Compound & Space group & System & Functional & Calculated E$_g$ [eV] & expt. \\
\hline
TiSiO$_4$ & P$\bar{3}$m1, trigonal & - & PW91 & 3.3 & - \\
cubic BaTiO3 & Pm-3m & +1.5% biaxial strain in the (110) plane & GW (G0W0 from LDA) & 3.0 & unstrained BaTiO3 (Pm-3m): band gap = 3.41 eV (thermal gap from high-temperature equilibrium conductivity (above 600 C), conductivity minimum vs PO2) \\
Li$_4$Ti$_2$SiGeO$_{10}$ & P$\bar{4}$m2, tetragonal & - & HSEsol & 5.3 & - \\
Te8S & C2 & - & HSE06@PBE & 0.5 & - \\